Calculated properties

ScTc₂SiC (102) surface (space group Cmcm) by DFT-r2SCAN → work function 4.30 eV
NiCuBe₂ (111) surface (space group Fm3̄m), NM calculation by DFT-r2SCAN → work function 4.54 eV
Pd₂Cu₁₁Zn₇ (301) surface (space group Pmmm) by DFT-r2SCAN → work function 4.56 eV
rock-salt ScSe (100) surface (space group Fm3̄m) by DFT-r2SCAN → work function 3.11 eV
Rh₂IrTe₃ (101̄3) surface (space group P6₃/mmc) by r2SCAN+rVV10 → work function 4.65 eV
Mo₃B₂ (201) surface (space group P4/mbm) by DFT-r2SCAN → work function 4.69 eV
InTe₃ (310) surface (space group Im3̄m) by r2SCAN+rVV10 → work function 4.43 eV
Sc₂Ti₅Ge₂N₁₀ (001) surface (space group P2/m) by r2SCAN+rVV10 → work function 5.28 eV